PBE predicts that neutral V_Cu in MgCu2 Laves phase (24-atom simulation cell) has a mean outward shift of the defect site's first shell of neighbours of -0.052 Å and a largest shift of a host atom of 0.053 Å. r2SCAN gives neutral As_P in CuPt-ordered InP0.5As0.5 (28-atom simulation cell) a mean outward shift of the defect site's first shell of neighbours of 0.061 Å and a largest shift of a host atom of 0.062 Å. PBE predicts that neutral Al_P in ordered AlP0.5As0.5 [R-3m] (52-atom simulation cell) has a mean outward shift of the defect site's first shell of neighbours of 0.277 Å and a largest shift of a host atom of 0.279 Å. PBEsol gives neutral V_Y in AuCu3-type YIn3 (32-atom simulation cell) a mean outward shift of the defect site's first shell of neighbours of -0.098 Å and a largest shift of a host atom of 0.098 Å. PBEsol predicts that a neutral Se-on-Cu antisite in stannite Cu2CdSnSe4 [I-42m] (32-atom cell) has a mean outward shift of the defect site's first shell of neighbours of 0.280 Å and a largest shift of a host atom of 1.453 Å. r2SCAN gives neutral Si_Ge (site 2 of 4) in Sn3Ge4Si5 [P3m1] (36-atom simulation cell) a mean outward shift of the defect site's first shell of neighbours of -0.042 Å and a largest shift of a host atom of 0.043 Å. r2SCAN gives neutral V_Pt in Cs2PtCl3F3 [Fmm2] (36-atom simulation cell) (remark: doubtful: the cell's symmetry or starting geometry may have kept it from a lower structure) a mean outward shift of the defect site's first shell of neighbours of 0.046 Å and a largest shift of a host atom of 1.855 Å. PBE+D3(BJ) gives neutral V_S (site 1 of 2) in Ga8Te3Se3S2 [Pm] (32-atom simulation cell) a mean outward shift of the defect site's first shell of neighbours of 0.359 Å and a largest shift of a host atom of 0.773 Å. PBE predicts that neutral Se_S (site 2 of 5) in Zn6S5Se [Cm] (24-atom simulation cell) has a mean outward shift of the defect site's first shell of neighbours of 0.076 Å and a largest shift of a host atom of 0.091 Å. PBE gives neutral Al_In (site 1 of 3) in ordered In1.5Al0.5O3 [R3] (40-atom simulation cell) a mean outward shift of the defect site's first shell of neighbours of -0.178 Å and a largest shift of a host atom of 0.250 Å. PBE predicts that neutral V_As (site 3 of 3) in Ga2Al2PAs3 [P1] (32-atom simulation cell) has a mean outward shift of the defect site's first shell of neighbours of -0.176 Å and a largest shift of a host atom of 0.695 Å. r2SCAN+rVV10 gives a neutral Sn vacancy (site 5 of 5) in Sn5C4Ge [Cm] (30-atom cell) a mean outward shift of the defect site's first shell of neighbours of 0.269 Å and a largest shift of a host atom of 0.343 Å. PBEsol predicts that neutral V_In in Cu2InAlO4 [R-3m] (32-atom simulation cell) has a mean outward shift of the defect site's first shell of neighbours of 0.087 Å and a largest shift of a host atom of 0.203 Å. PBE+D3(BJ) predicts that neutral V_Al (next to 2 Cl and 4 Se) in Al2Se2ClBr [Pmm2] (-1.2% biaxial strain in the (001) plane of the ordered structure, 24-atom supercell) has a mean outward shift of the defect site's first shell of neighbours of -0.024 Å and a largest shift of a host atom of 0.716 Å. PBEsol gives a neutral N-on-C antisite in ZrNb2CN2 [I4/mmm] (30-atom cell) a mean outward shift of the defect site's first shell of neighbours of 0.036 Å and a largest shift of a host atom of 0.129 Å. PBEsol predicts that neutral V_S (site 1 of 3) in ordered ZnS0.6Se0.4 [Cm] (30-atom simulation cell) has a mean outward shift of the defect site's first shell of neighbours of -0.115 Å and a largest shift of a host atom of 0.697 Å. PBEsol predicts that a neutral O vacancy in alpha-cristobalite SiO2 [P41212] (24-atom cell) has a mean outward shift of the defect site's first shell of neighbours of -0.289 Å. PBE predicts that neutral V_N in ZnGeNAs [P3m1] (36-atom simulation cell) has a mean outward shift of the defect site's first shell of neighbours of -0.474 Å and a largest shift of a host atom of 0.618 Å. PBEsol predicts that a neutral O vacancy (site 2 of 2) in Rb2KTaO8 [I-42m] (24-atom cell) has a mean outward shift of the defect site's first shell of neighbours of -0.967 Å and a largest shift of a host atom of 0.967 Å. PBE predicts that neutral V_N (site 3 of 6) in GaAl5N6 [Cm] (36-atom simulation cell) has a mean outward shift of the defect site's first shell of neighbours of -0.018 Å and a largest shift of a host atom of 0.061 Å. r2SCAN gives neutral V_Cd in ordered Cd0.75Zn0.25S [P-43m] (32-atom simulation cell) a mean outward shift of the defect site's first shell of neighbours of -0.110 Å and a largest shift of a host atom of 0.137 Å. PBEsol gives neutral V_Ti (next to 2 C and 4 N) in Ti2CN [Pmmn] (32-atom simulation cell) a mean outward shift of the defect site's first shell of neighbours of 0.071 Å and a largest shift of a host atom of 0.085 Å. PBEsol gives neutral V_Al in In2AlNSb2 [P3m1] (24-atom simulation cell) a mean outward shift of the defect site's first shell of neighbours of 0.043 Å and a largest shift of a host atom of 0.428 Å. r2SCAN predicts that neutral V_Al in InGaAlAs3 [Imm2] (30-atom simulation cell) has a mean outward shift of the defect site's first shell of neighbours of -0.182 Å and a largest shift of a host atom of 0.252 Å. r2SCAN gives a neutral Mg-on-Zn antisite (site 2 of 2) in Mg3CdZn2Se6 [P3m1] (36-atom cell) a mean outward shift of the defect site's first shell of neighbours of 0.084 Å and a largest shift of a host atom of 0.089 Å. PBEsol gives neutral V_C (site 1 of 2) in SnC [P6_3mc] (32-atom simulation cell) a mean outward shift of the defect site's first shell of neighbours of -0.051 Å and a largest shift of a host atom of 0.105 Å. PBE gives neutral V_N (next to 2 Hf, 3 Ti and 1 Zr) in HfZrTi2N4 [I-4m2] (32-atom simulation cell) a mean outward shift of the defect site's first shell of neighbours of 0.052 Å and a largest shift of a host atom of 0.086 Å. PBE+D3(BJ) gives neutral W_Nb in NbWS4 [Pmmn] (24-atom simulation cell) a mean outward shift of the defect site's first shell of neighbours of -0.035 Å and a largest shift of a host atom of 0.038 Å. PBEsol predicts that a neutral Si vacancy in FeB-type TiSi [Pnma] (32-atom cell) has a mean outward shift of the defect site's first shell of neighbours of -0.024 Å and a largest shift of a host atom of 0.129 Å. r2SCAN+D3(BJ) predicts that neutral V_F (next to 1 Sn) in tetragonal BaSnF4 (24-atom simulation cell) has a mean outward shift of the defect site's first shell of neighbours of 0.566 Å and a largest shift of a host atom of 0.566 Å. PBEsol gives neutral V_N in In2NP [P3m1] (36-atom simulation cell) a mean outward shift of the defect site's first shell of neighbours of 0.001 Å and a largest shift of a host atom of 0.694 Å. r2SCAN+D3(BJ) predicts that neutral V_Se (next to 3 Ti) in ordered Hf0.5Ti0.5Se2 [P-3m1] (24-atom simulation cell) has a mean outward shift of the defect site's first shell of neighbours of 0.302 Å and a largest shift of a host atom of 0.322 Å.